At the HSE06 ΔSCF on r2SCAN+rVV10 geometries level, a surface Hf atom (bonded to 6 O and H, and to C of the adsorbate; 1.5 Å below the adsorbate-free surface's top heavy atom; one of 2 alike) beside intact adsorbed AlMe3 on monoclinic HfO2(-111) hydroxylated to 2.3 bridged and 2.3 terminal OH groups/nm² (θ = 0.76 nm⁻²) (remark: its lab check passed, but had no case like this; less sure for a transition metal in a compound) shows a Hf 4f7/2 binding energy shift relative to the substrate peak of 0.03 eV.